Simulation summary

Bi2O2Se in I4/mmm, N substituting for O, 1 in 10 by DFT-PBEsol => a-axis lattice constant 3.880 Å, lattice parameter c 12.20 Å, mean dopant–neighbour distance over the 4 closest atoms 2.247 Å, change in cell volume per atom 0.744 %
hexagonal SiSbAsO7 in P63 by PBE+D2 (remark: doubtful: it includes the strain energy of another functional's geometry) => formation energy referenced to the P63/m phases of SiSb2O7 and SiAs2O7 12.50 meV per atom